Within LC-ωPBE-D3(BJ)/SMD//B3LYP-D4 with no outer waters, the reaction of [Sn(H2O)5]²⁺ with NH2OH in water to give [Sn(NH2OH)(H2O)5]²⁺ (ligand, in any protonation state: hydroxylamine) (remark: the same calculation in ωB97M-V/SMD missed its lab check; the method's mean absolute error on like measurements is 8.8 log units) is found to have a log10 of the stability constant at 25 °C of 3.6.

Within r²SCAN-D4/SMD//B3LYP-D4 with no outer waters, the solution-phase equilibrium NH2OH + [Sr(H2O)9]²⁺ ⇌ [Sr(NH2OH)(H2O)7]²⁺ + 2 H2O (solvent: water) (ligand, in any protonation state: hydroxylamine) (remark: the same calculation in ωB97M-V/SMD missed its lab check; the method's mean absolute error on like measurements is 8.8 log units) is found to have a log10 of the stability constant at 25 °C of -0.6.

Within PBE0-D3(BJ)/SMD//B3LYP-D4 with no outer waters, the aqueous 1:1 reaction of [Al(H2O)6]³⁺ with the SO4²⁻ anion yielding [Al(SO4)(H2O)5]⁺ plus H2O (ligand, in any protonation state: sulfate) (remark: the same calculation in ωB97M-V/SMD missed its lab check; the method's mean absolute error on like measurements is 8.8 log units) is found to have a log10 of the stability constant at 25 °C of 18.4.

the aqueous equilibrium [Pd(H2O)4]²⁺ + C2O4²⁻ ⇌ [Pd(C2O4)(H2O)2] + 2 H2O (ligand, in any protonation state: oxalate) was studied in PBE0-D3(BJ)/SMD//B3LYP-D4 with no outer waters (remark: the same calculation in ωB97M-V/SMD missed its lab check; the method's mean absolute error on like measurements is 8.8 log units), where its log10 of the stability constant at 25 °C equals 25.6.

Within ωB97M-V/SMD//B3LYP-D4 with no outer waters, the aqueous-phase ligand exchange equilibrium [Cr(NH3)(H2O)5]³⁺ + NH3 ⇄ [Cr(NH3)2(H2O)4]³⁺ + H2O (remark: this method missed its lab check; the method's mean absolute error on like measurements is 8.1 log units) is found to have a log10 of the stability constant at 25 °C of 7.1 and a ΔG°_rxn(25 °C) of -40.3 kJ mol⁻¹.

Within ωB97M-V/SMD//B3LYP-D4 with 12 explicit outer waters, the aqueous complexation reaction [Ni(H2O)6]2+ + NH3 = [Ni(NH3)(H2O)5]2+ + H2O (remark: this method missed its lab check; the method's mean absolute error on like measurements is 1.8 log units) is found to have a log10 of the stability constant at 25 °C of 5.3 and a ΔG°_rxn(25 °C) of -30.3 kJ mol⁻¹.

Within LC-ωPBE-D3(BJ)/SMD//B3LYP-D4 with no outer waters, the aqueous equilibrium [Mn(H2O)6]²⁺ + C3H2O4²⁻ ⇌ [Mn(C3H2O4)(H2O)4] + 2 H2O (ligand, in any protonation state: malonate) (remark: the same calculation in ωB97M-V/SMD missed its lab check; the method's mean absolute error on like measurements is 8.8 log units) is found to have a log10 of the stability constant at 25 °C of 12.8.

the aqueous equilibrium [BiF2(H2O)5]⁺ + F⁻ ⇌ [BiF3(H2O)2] + 3 H2O was studied in DLPNO-CCSD(T)/CBS//B3LYP-D4 plus ωB97M-V/SMD solvation with no outer waters (remark: the same calculation in ωB97M-V/SMD missed its lab check; the method's mean absolute error on like measurements is 9.5 log units), where its log10 of the stability constant at 25 °C equals 22.2.

Within PBE0-D3(BJ)/SMD//B3LYP-D4 with 12 explicit outer waters, the aqueous-phase ligand exchange equilibrium [Ir(NH3)(H2O)5]³⁺ + NH3 ⇄ [Ir(NH3)2(H2O)4]³⁺ + H2O (remark: the same calculation in ωB97M-V/SMD missed its lab check; the method's mean absolute error on like measurements is 2.2 log units) is found to have a log10 of the stability constant at 25 °C of 11.2.

the aqueous equilibrium [Co(H2O)6]³⁺ + C3H4N2 ⇌ [Co(C3H4N2)(H2O)5]³⁺ + H2O (ligand, in any protonation state: pyrazole) was studied in PBE0-D3(BJ)/SMD//B3LYP-D4 with 12 explicit outer waters (remark: the same calculation in ωB97M-V/SMD missed its lab check; the method's mean absolute error on like measurements is 2.2 log units), where its log10 of the stability constant at 25 °C equals 6.6.

the complexation equilibrium [Cd(H2O)7]²⁺ + H3SiO4⁻ ⇌ [Cd(H3SiO4)(H2O)5]⁺ + 2 H2O in water (ligand, in any protonation state: silicate) was studied in ωB97M-V/SMD//B3LYP-D4 with 12 explicit outer waters (remark: this method missed its lab check; the method's mean absolute error on like measurements is 1.8 log units), where its log10 of the stability constant at 25 °C equals 3.0 and its ΔG°_rxn(25 °C) equals -17.3 kJ mol⁻¹.

Within r²SCAN-D4/SMD//B3LYP-D4 with no outer waters, the aqueous-phase ligand exchange equilibrium [Ga(H2O)6]³⁺ + C5H5N ⇄ [Ga(C5H5N)(H2O)5]³⁺ + H2O (ligand, in any protonation state: pyridine) (remark: the same calculation in ωB97M-V/SMD missed its lab check; the method's mean absolute error on like measurements is 8.8 log units) is found to have a log10 of the stability constant at 25 °C of 3.6.